Calculated properties

Calculations on PdCuO<sub>2</sub> (R-3m, rhombohedral) with r2SCAN yield a cell length a of 2.928 angstrom, a unit-cell parameter c of 17.92 angstrom, a crystal density of 7.563 g/cc, a ⟨d<sub>NN</sub>⟩ of 1.960 angstrom and a mean interatomic distance between palladium and its 2 nearest neighbouring atoms of 1.953 angstrom. With HSE06, we obtain for ordered Sr<sub>0.375</sub>Ca<sub>0.625</sub>(11-20) surface (R-3m, rhombohedral) (d<sub>slab</sub> = 8.0 Å) a calculated band-gap energy of 0.0 eV. Calculations on an ultrathin sheet of vanadium trichloride (P-31m, trigonal) (N = 2 layers) with rVV10 yield an average DOS within approximately ±0.2 eV of the Fermi level of 0.954 states/eV per atom, a spin polarization near the Fermi level of 100 % and a highest spin moment of any atom of 1.790 Bohr magnetons. Calculations on Ag<sub>2</sub>Cu<sub>3</sub>(10-11) surface (R-3m, rhombohedral) (d<sub>slab</sub> = 9.4 Å) with r²SCAN+SOC (remark: doubtful: it includes the strain energy of another functional's geometry) yield a surface energy σ of 1.1 J/m2. With HISS, we obtain for cubic tantalum(IV) carbide an average DOS within approximately ±0.4 eV of the Fermi level of 0.231 states/eV per atom. Calculations on Ga replacing Al (site 1 of 4) in SrLa<sub>3</sub>Al<sub>8</sub> (P3m1, trigonal) (1 in every 24 substituted) with SCAN+rVV10 yield an average DOS within approximately ±0.4 eV of the Fermi level of 0.576 states/eV per atom. Calculations on TaAu<sub>5</sub>(110) surface (P4/mmm, tetragonal) (d<sub>slab</sub> = 6.2 Å) with r2SCAN yield an E<sub>vac</sub> − E<sub>F</sub> of 4.7 eV. Calculations on TaMn<sub>2</sub>Co<sub>3</sub> (Cmmm, orthorhombic) with r2SCAN yield a formation enthalpy of -0.3 eV/atom. Calculations on the (100) surface of IrCo2Pt (P4/nmm) (7.4 Å film) with PBEsol yield a magnetic moment of 1.0 μ_B/atom. With PBEsol, we obtain for BaVNiAs<sub>2</sub>(100) surface (I-4m2, tetragonal) (d<sub>slab</sub> = 4.0 Å) a magnetic moment of 0.2 μ_B/atom. With HSE06, we obtain for YCu<sub>4</sub>Ga<sub>8</sub> (C2/m, monoclinic) an average DOS within approximately ±0.4 eV of the Fermi level of 0.233 states/eV per atom. With HSE06, we obtain for Ti substituting for V in NiV2S4 (P-1) (1 in 10) (remark: doubtful: the cell isn't fully relaxed) an average DOS within approximately ±0.4 eV of the Fermi level of 0.291 states/eV per atom. With HSE06, we obtain for a neutral Cl self-interstitial in Cs<sub>2</sub>BiCl<sub>5</sub> (I4mm, tetragonal) (32-atom host supercell) a calculated largest energy gap near the Fermi level of 3.233 eV, a calculated HOMO-LUMO energy gap ΔE<sub>HL</sub> of 0.897 eV, a total magnetic moment per cell of 1 Bohr magnetons and a highest spin moment of any atom of 0.173 Bohr magnetons. Calculations on In<sub>3</sub>Ga<sub>2</sub>As<sub>4</sub>Sb(010) surface (Cm, monoclinic) (d<sub>slab</sub> = 4.2 Å) with vdW-DF3-opt2 yield an EA of 3.9 eV. With GW (G0W0 from r²SCAN), we obtain for wurtz-stannite Cu<sub>2</sub>HgSiS<sub>4</sub> a calculated largest energy gap near the Fermi level of 1.048 eV and a calculated HOMO-LUMO energy gap ΔE<sub>HL</sub> of 1.048 eV. With MACE-MPA-0 (machine-learned potential), we obtain for a neutral Pt vacancy defect (next to 10 Cu and 2 Pt) in Pt<sub>3</sub>Cu<sub>7</sub> (P-1, triclinic) (30-atom supercell, Pt-rich conditions) a defect formation enthalpy ΔH<sub>f</sub> of 1.5 eV. Calculations on TbRh2B2C(100) surface (I4/mmm) (film 3.8 angstroms in thickness) with HSE06 (remark: doubtful) yield an E<sub>vac</sub> − E<sub>F</sub> of 4.1 eV. Calculations on a neutral Pd self-interstitial in PdAu<sub>6</sub> (P4/mmm, tetragonal) (28-atom host supercell) with r²SCAN+D3(BJ)-ATM yield an average DOS within approximately ±0.4 eV of the Fermi level of 0.290 states/eV per atom. With optB88-vdW, we obtain for a neutral H interstitial in Zn7Al (C2/m) (32-atom cell, Al-rich) (remark: doubtful: it includes the strain energy of another functional's geometry) a defect formation enthalpy ΔH<sub>f</sub> of 1.0 eV. With v2-sregTM, we obtain for AuCu<sub>2</sub> (I4<sub>1</sub>/amd, tetragonal) an average DOS within approximately ±0.4 eV of the Fermi level of 0.283 states/eV per atom. With MACE-MPA-0 (machine-learned potential), we obtain for TiAl<sub>2</sub>Cu<sub>2</sub> (R-3m, rhombohedral) a K<sub>0</sub> of 106 GPa. Calculations on the (001) surface of PtCu (I41/amd) (3.8 Å film) with r²SCAN+SOC yield a surface energy σ of 2.0 J/m2. Calculations on a neutral Al vacancy defect (site 1 of 2) in InAl<sub>3</sub>P<sub>2</sub>As<sub>2</sub> (Amm2, orthorhombic) (32-atom host supercell) with r2SCAN yield a total magnetic moment per cell of 0.999 Bohr magnetons and a highest spin moment of any atom of 0.147 Bohr magnetons. With revTPSS, we obtain for ordered Sn<sub>0.5</sub>Ge<sub>0.5</sub>Te (Cmcm, orthorhombic) an average DOS within approximately ±0.4 eV of the Fermi level of 0.262 states/eV per atom.